r2SCAN predicts that HfB [Cmcm, No. 63] has an interband ε_2 at 0.5 eV of 8.6, an interband ε_2 at 0.75 eV of 8.0, an interband ε_2 at 1 eV of 8.0, an interband ε_2 at 1.25 eV of 9.0, an interband ε_2 at 1.5 eV of 12 and an interband ε_2 at 2 eV of 17. r2SCAN gives BaNbRhAs₂ [I4̄m2, No. 119] an electron occupation of the 5p subshell per barium atom of 6.0, a band center ε_5p − E_F of occupied Ba states of -14.44 eV, an electron occupation of the 4d subshell per niobium atom of 4.3, a band center ε_4d − E_F of occupied Nb states of -2.93 eV, an electron occupation of the 4d subshell per rhodium atom of 8.4 and a band center ε_4d − E_F of occupied Rh states of -2.76 eV. r2SCAN gives KAg4F7 [Cm] a net spin moment of 0.00 Bohr magnetons per atom. r2SCAN predicts that LiAgSn₂S₄ [Fmm2, No. 42] has a computed E_g^SOC of 0.00 eV.